formula; symmetry; case; method; remark; result
Σ13 (320)[001] symmetric tilt grain boundary in fcc Cu; -; mode I loading normal to the GB, 0 K, lateral lattice clamped, bicrystal with 50 sites, narrowest span 3.6 Å, interboundary distance 13 Å, 450 eV cutoff; RPBE; "not checked against measurements; usually a few % past an instability"; theoretical tensile strength (peak normal stress) 13.2 GPa
InP; F4̄3m, No. 216; vacancy on the In sublattice at the P core of the perfect 60° dislocation, Burgers vector 1/2⟨110⟩, line along ⟨110⟩, glide plane (111), core structure: glide set, with a 5/7 ring and a single period, one defect per 16.7 Å of line; DFT-r2SCAN; a neighbour fills the vacancy at the core or in the bulk; "core-centre distance of the minimum-energy site, charge +1 2.1 angstrom; excess Voronoi volume of its most stable site in the clean dislocation core, for charge state +1 0.7 %"
HfO2/SiO2 on Si0.5Ge0.5(001) strained to Si; -; "O atom (bonded to 1 Si at 1.61 Å and 2 Hf at 2.11 to 2.26 Å; 0.4 Å into the amorphous SiO2 from the SiO2/HfO2 interface nearest the channel's lower face) in a stack"; DFT-HSE06; "one small model of the interface; the alloy is an ordered stand-in"; ground-state IAO charge of O -0.85 e
alpha-Al₂O₃; -; Cl–Ga defect pair (Cl_O–Ga_Al), charge 0, spin 1/2, about C1 symmetry, nucleus: O with 3 Al at 1.81 to 1.93 Å, 2.42 Å from the atom with the most spin; r²SCAN on HSE06 geometries; "this charge is never the stable one; in a test radical the isotropic part was over 25% off the all-electron value"; "¹⁷O Fermi contact term -34.8 MHz; electron–nuclear dipolar coupling constant T for ¹⁷O (A∥ = A_iso + 2T) -4.77 MHz"
OH/H-terminated Ge(100)-(2×1) (one of each per dimer, all OH on the same side of the dimer row); -; band of the symmetric N-C stretch of CH3 bonded to N (3 modes per cell) at the reacting site after the step O-H* + Hf(NMe2)4 → O-Hf(NMe2)3* + HNMe2, 1.3 nm² surface cell; r²SCAN+rVV10; the product may have lower forms; "average length of the stretching bonds 1.452 angstrom; Cartesian interatomic force constant along the bond 20.2 eV/Å²; assigned motion's contribution to the vibrational band 73 %"
gas-phase ligand-exchange reaction TaH₃I₂ + SiH₄ → TaH₄I + SiH₃I; -; -; ωB97M-V//ωB97X-D3(BJ); not checked against measurements; "enthalpy change of the reaction at 298 K 108.2 kJ/mol; free enthalpy of reaction Δ_rG at 100 °C and 1 bar 102.9 kJ/mol; free enthalpy of reaction Δ_rG at 200 °C and 1 bar 100.8 kJ/mol; free enthalpy of reaction Δ_rG at 300 °C and 1 bar 98.4 kJ/mol; free enthalpy of reaction Δ_rG at 400 °C and 1 bar 95.9 kJ/mol"
the gas-phase abstraction Ru(Me-amd)2(CO)2 + OH → Ru(CH3NC(CH3)NCH2)(Me-amd)(CO)2 + H2O; -; Me-amd: N,N'-dimethylacetamidinate; ωB97X-D3(BJ); -; "ΔS_r(T = 298 K, P = 1 bar) -1.7 J/(mol K); zero-point energy difference (products minus reactants) -1.0 kJ/mol"
decomposition of surface-bound (CH₃)₂NNH₂ to surface-bound CH₃N(CH₂)NH₂ and H on Ru(0001) with 9.8 coadsorbed CO per nm²; -; supercell area of 1.02 nm²; harmonic transition-state theory on RPBE//rev-vdW-DF2; "the layer rearranges into a higher form than its reference, and a lower one may exist; any barrier to entering the layer is left out; may be too fast, as any rise to the separated fragments isn't counted"; log10 of the probability of reaction per impinging gas molecule at 300 °C, provided the layer does not block it -20.4
Al(CH₃)₃Cl* → Al(CH₃)₂Cl* + CH₃* on Mo(321); -; -; rev-vdW-DF2; "this method missed its lab check; no saddle, as the path falls straight to the products; further bonds break past the saddle; the top lies below the separated reactants or products"; barrier along the proposed path, relative to the adsorbed reactant -0.02 eV
vacant O site near the interface of orthorhombic-phase HfO₂(100) on amorphous SiO₂; -; 4.6 Å deep in the a-SiO₂ layer measured from interface 2, bonded to 2 Si; DFT-HSE06; "one site in one model; a metastable level; this method missed its lab check; includes rebonding"; "vertical trap level above E_V of orthorhombic HfO₂ for charge +1 to 0 5.75 eV; Franck-Condon shift in the final state of the +1 → 0 charge transition 5.01 eV; configuration coordinate displacement ΔQ for the +1/0 transition 12.9 amu^½ Å"
ZrHfO₄; Pc, No. 7; Al–H defect pair (Al_Hf–Hᵢ), polar orthorhombic phase, Hf and Zr in alternate (001) planes, charge -1, spin 1/2, about C1 symmetry, nucleus: Zr with 7 O at 2.04 to 2.31 Å, 3.55 Å from the atom with the most spin; DFT-HSE06; "not checked against measurements; this charge is never the stable one"; "C_Q(⁹¹Zr) 21.7 MHz; nuclear quadrupole coupling asymmetry η 0.79"
molecular O₂ at an interstitial site in a-In-Zn-O (In:Zn atomic ratio 1:1); -; at a site beside a void where it rests at charge 0 as a triplet O2 molecule, with O bonded to no metal, and O bonded to In at 2.41 Å, In at 2.62 Å; HISS; "a learned potential made the glass; not checked against measurements, and a related check on crystals missed; one site in one model"; U_eff 1.04 eV